According to HSE06 hybrid DFT, bridgmanite (MgO₃Si) (Pnma, no. 62) has a calculated band gap of 7.95 eV. Experiment gives MgO3Si (enstatite, Pbca) a band gap of 8.8 eV (300 K, normal-incidence specular reflectance).
At the r2SCAN meta-GGA level, Gd₂MnN₃ (Immm, no. 71) shows a site magnetic moment (max.) of 6.86 Bohr magnetons, a magnetization of 0.00 T and an E(lowest non-FM order) − E(FM) of -83 meV per magnetic atom.
According to r2SCAN meta-GGA, O₆ReTa (R3, no. 146) has a crystallographic density Dx of 7.11 g/cc, an energy relative to competing phases of 17 meV/atom and an E_coh of 6.33 eV/atom.
According to HSE06 hybrid DFT, Al₅As₂Cu₃Se₆ (I4̄3m, no. 217) has a calculated minimum direct band gap of 2.36 eV.